Calculated properties

With a collision-limit estimate on ωB97M-V//PBE0-D3(BJ), we obtain for the gas-phase reaction Si(NMe2)3(OtBu) → Si(NMe2)3 + OtBu (remark: not checked against measurements) a log10 of an upper bound on the high-pressure rate constant in s⁻¹ (200 °C) of -35.9, a log10 of an upper bound on the high-pressure rate constant in s⁻¹ (300 °C) of -25.9 and a log10 of an upper bound on the high-pressure rate constant in s⁻¹ (400 °C) of -19.0. Calculations on the gas-phase reaction Ti(MeCp)(OMe)3 → Ti(MeCp)(OMe)2 + OMe with a collision-limit estimate on ωB97M-V//PBE0-D3(BJ) (remark: not checked against measurements; unsure, as CCSD(T) disagrees) yield a log10 of an upper bound on the high-pressure rate constant in s⁻¹ (200 °C) of -17.3, a log10 of an upper bound on the high-pressure rate constant in s⁻¹ (300 °C) of -10.8 and a log10 of an upper bound on the high-pressure rate constant in s⁻¹ (400 °C) of -6.3. Calculations on the gas-phase reaction [Mg(NMe2)2]2 → 2 Mg(NMe2)2 with a collision-limit estimate on PBE0-D3(BJ) (remark: not checked against measurements) yield a log10 of an upper bound on the high-pressure rate constant in s⁻¹ (200 °C) of -9.4, a log10 of an upper bound on the high-pressure rate constant in s⁻¹ (300 °C) of -4.4 and a log10 of an upper bound on the high-pressure rate constant in s⁻¹ (400 °C) of -0.9. With a collision-limit estimate on CCSD(T)//PBE0-D3(BJ), we obtain for the gas-phase reaction In(vinyl)3 → In(vinyl)2 + vinyl (remark: not checked against measurements) a log10 of an upper bound on the high-pressure rate constant in s⁻¹ (200 °C) of -13.9, a log10 of an upper bound on the high-pressure rate constant in s⁻¹ (300 °C) of -8.0 and a log10 of an upper bound on the high-pressure rate constant in s⁻¹ (400 °C) of -3.8. With a collision-limit estimate on CCSD(T)//PBE0-D3(BJ), we obtain for the gas-phase reaction SiCl(OMe)3 → Si(OMe)3 + Cl (remark: not checked against measurements) a log10 of an upper bound on the high-pressure rate constant in s⁻¹ (200 °C) of -37.7, a log10 of an upper bound on the high-pressure rate constant in s⁻¹ (300 °C) of -28.1 and a log10 of an upper bound on the high-pressure rate constant in s⁻¹ (400 °C) of -21.4. Calculations on the gas-phase reaction SeClI → SeCl + I with a collision-limit estimate on r2SCAN-D4//PBE0-D3(BJ) (remark: not checked against measurements; spin-orbit coupling is treated only roughly) yield a log10 of an upper bound on the high-pressure rate constant in s⁻¹ (200 °C) of -2.2, a log10 of an upper bound on the high-pressure rate constant in s⁻¹ (300 °C) of 0.8 and a log10 of an upper bound on the high-pressure rate constant in s⁻¹ (400 °C) of 2.9. Calculations on the gas-phase reaction InMe2(NiPr2) → InMe2 + NiPr2 with a collision-limit estimate on ωB97M(2)//PBE0-D3(BJ) (remark: not checked against measurements) yield a log10 of an upper bound on the high-pressure rate constant in s⁻¹ (200 °C) of -9.5, a log10 of an upper bound on the high-pressure rate constant in s⁻¹ (300 °C) of -4.4 and a log10 of an upper bound on the high-pressure rate constant in s⁻¹ (400 °C) of -0.7. Calculations on the gas-phase reaction Ni(PF3)2 → Ni(PF3) + PF3 with a collision-limit estimate on PBE0-D3(BJ) (remark: not checked against measurements) yield a log10 of an upper bound on the high-pressure rate constant in s⁻¹ (200 °C) of -0.1, a log10 of an upper bound on the high-pressure rate constant in s⁻¹ (300 °C) of 3.1 and a log10 of an upper bound on the high-pressure rate constant in s⁻¹ (400 °C) of 5.2. With a collision-limit estimate on CCSD(T)//PBE0-D3(BJ), we obtain for the gas-phase reaction Ir(acac)(C4H6) → Ir(acac) + butadiene (C4H6: butadiene, acac: acetylacetonato) (remark: not checked against measurements) a log10 of an upper bound on the high-pressure rate constant in s⁻¹ (200 °C) of -25.2, a log10 of an upper bound on the high-pressure rate constant in s⁻¹ (300 °C) of -17.3 and a log10 of an upper bound on the high-pressure rate constant in s⁻¹ (400 °C) of -11.8. Calculations on the gas-phase reaction [SnBr2]2 → 2 SnBr2 with a collision-limit estimate on r2SCAN-D4//PBE0-D3(BJ) (remark: not checked against measurements) yield a log10 of an upper bound on the high-pressure rate constant in s⁻¹ (200 °C) of 7.1, a log10 of an upper bound on the high-pressure rate constant in s⁻¹ (300 °C) of 9.2 and a log10 of an upper bound on the high-pressure rate constant in s⁻¹ (400 °C) of 10.6. With a collision-limit estimate on r2SCAN-D4//PBE0-D3(BJ), we obtain for the gas-phase reaction InF(OH)2 → In(OH)2 + F (remark: not checked against measurements) a log10 of an upper bound on the high-pressure rate constant in s⁻¹ (200 °C) of -31.3, a log10 of an upper bound on the high-pressure rate constant in s⁻¹ (300 °C) of -22.9 and a log10 of an upper bound on the high-pressure rate constant in s⁻¹ (400 °C) of -16.9. Calculations on the gas-phase reaction AlF3(PH3) → AlF3 + PH3 with a collision-limit estimate on ωB97M-V//PBE0-D3(BJ) (remark: not checked against measurements) yield a log10 of an upper bound on the high-pressure rate constant in s⁻¹ (200 °C) of 8.2, a log10 of an upper bound on the high-pressure rate constant in s⁻¹ (300 °C) of 9.7 and a log10 of an upper bound on the high-pressure rate constant in s⁻¹ (400 °C) of 10.7. With a collision-limit estimate on ωB97M-V//PBE0-D3(BJ), we obtain for the gas-phase reaction SnF2Cl2 → SnF2Cl + Cl (remark: not checked against measurements) a log10 of an upper bound on the high-pressure rate constant in s⁻¹ (200 °C) of -21.3, a log10 of an upper bound on the high-pressure rate constant in s⁻¹ (300 °C) of -14.6 and a log10 of an upper bound on the high-pressure rate constant in s⁻¹ (400 °C) of -9.9. With a collision-limit estimate on r2SCAN-D4//PBE0-D3(BJ), we obtain for the gas-phase reaction Nb(tBu)Cl4 → NbCl4 + tBu (remark: not checked against measurements) a log10 of an upper bound on the high-pressure rate constant in s⁻¹ (200 °C) of 8.1, a log10 of an upper bound on the high-pressure rate constant in s⁻¹ (300 °C) of 10.1 and a log10 of an upper bound on the high-pressure rate constant in s⁻¹ (400 °C) of 11.5. Calculations on the gas-phase reaction ReBr2 → ReBr + Br with a collision-limit estimate on CCSD(T)//PBE0-D3(BJ) (remark: not checked against measurements; a ground state's spin is unsure) yield a log10 of an upper bound on the high-pressure rate constant in s⁻¹ (200 °C) of -27.7, a log10 of an upper bound on the high-pressure rate constant in s⁻¹ (300 °C) of -19.9 and a log10 of an upper bound on the high-pressure rate constant in s⁻¹ (400 °C) of -14.5. Calculations on the gas-phase reaction MoOF4 → MoOF3 + F with a collision-limit estimate on ωB97M-V//PBE0-D3(BJ) (remark: not checked against measurements) yield a log10 of an upper bound on the high-pressure rate constant in s⁻¹ (200 °C) of -27.0, a log10 of an upper bound on the high-pressure rate constant in s⁻¹ (300 °C) of -19.1 and a log10 of an upper bound on the high-pressure rate constant in s⁻¹ (400 °C) of -13.5. With a collision-limit estimate on ωB97M(2)//PBE0-D3(BJ), we obtain for the gas-phase reaction La(iPr-fmd)3 → La(iPr-fmd)2 + iPr-fmd (iPr-fmd: N,N'-diisopropylformamidinato) (remark: not checked against measurements) a log10 of an upper bound on the high-pressure rate constant in s⁻¹ (200 °C) of -31.5, a log10 of an upper bound on the high-pressure rate constant in s⁻¹ (300 °C) of -22.1 and a log10 of an upper bound on the high-pressure rate constant in s⁻¹ (400 °C) of -15.5. Calculations on the gas-phase reaction MgCl(NCO) → MgCl + NCO with a collision-limit estimate on PBE0-D3(BJ) (remark: not checked against measurements) yield a log10 of an upper bound on the high-pressure rate constant in s⁻¹ (200 °C) of -30.7, a log10 of an upper bound on the high-pressure rate constant in s⁻¹ (300 °C) of -22.2 and a log10 of an upper bound on the high-pressure rate constant in s⁻¹ (400 °C) of -16.2. Calculations on the gas-phase reaction NbF4(hmds) → NbF4 + hmds (hmds: bis(trimethylsilyl)amido) with a collision-limit estimate on ωB97M(2)//PBE0-D3(BJ) (remark: not checked against measurements) yield a log10 of an upper bound on the high-pressure rate constant in s⁻¹ (200 °C) of -21.5, a log10 of an upper bound on the high-pressure rate constant in s⁻¹ (300 °C) of -14.0 and a log10 of an upper bound on the high-pressure rate constant in s⁻¹ (400 °C) of -8.8. Calculations on the gas-phase reaction InCl2(OEt) → InCl2 + OEt with a collision-limit estimate on PBE0-D3(BJ) (remark: not checked against measurements) yield a log10 of an upper bound on the high-pressure rate constant in s⁻¹ (200 °C) of -9.5, a log10 of an upper bound on the high-pressure rate constant in s⁻¹ (300 °C) of -4.4 and a log10 of an upper bound on the high-pressure rate constant in s⁻¹ (400 °C) of -0.8. Calculations on the gas-phase reaction ReCp(C2Me2)(CO)2 → ReCp(C2Me2)(CO) + CO (C2Me2: 2-butyne) with a collision-limit estimate on r2SCAN-D4//PBE0-D3(BJ) (remark: not checked against measurements) yield a log10 of an upper bound on the high-pressure rate constant in s⁻¹ (200 °C) of -0.4, a log10 of an upper bound on the high-pressure rate constant in s⁻¹ (300 °C) of 2.9 and a log10 of an upper bound on the high-pressure rate constant in s⁻¹ (400 °C) of 5.2. Calculations on the gas-phase reaction BeMe2 → BeMe + Me with a collision-limit estimate on ωB97M(2)//PBE0-D3(BJ) (remark: not checked against measurements) yield a log10 of an upper bound on the high-pressure rate constant in s⁻¹ (200 °C) of -25.4, a log10 of an upper bound on the high-pressure rate constant in s⁻¹ (300 °C) of -17.9 and a log10 of an upper bound on the high-pressure rate constant in s⁻¹ (400 °C) of -12.6. Calculations on the gas-phase reaction HfCp(OiPr)3 → HfCp(OiPr)2 + OiPr with a collision-limit estimate on ωB97M(2)//PBE0-D3(BJ) (remark: not checked against measurements) yield a log10 of an upper bound on the high-pressure rate constant in s⁻¹ (200 °C) of -32.4, a log10 of an upper bound on the high-pressure rate constant in s⁻¹ (300 °C) of -23.1 and a log10 of an upper bound on the high-pressure rate constant in s⁻¹ (400 °C) of -16.6. With a collision-limit estimate on CCSD(T)//PBE0-D3(BJ), we obtain for the gas-phase reaction BCl2(OH) → BCl2 + OH (remark: not checked against measurements) a log10 of an upper bound on the high-pressure rate constant in s⁻¹ (200 °C) of -49.3, a log10 of an upper bound on the high-pressure rate constant in s⁻¹ (300 °C) of -37.5 and a log10 of an upper bound on the high-pressure rate constant in s⁻¹ (400 °C) of -29.2.